DFT results

According to DD-RSH-CAM, Sc on Dy's site in Dy2O3 (Ia-3) (on the 8a site with 6 O neighbours at a mean 2.28 Å) (remark: this charge state isn't settled) has a nearest-neighbour distance d_NN of Sc (neighbour: O), charge +2 of 2.02 angstrom and a magnitude of the Sc displacement from its lattice site for defect charge +2 of 0.18 angstrom.